With PBEsol, we obtain for the (110) surface of PtS4Sn (space group Imma) (slab thickness = 7.6 Å) an electron affinity of 5.3 eV.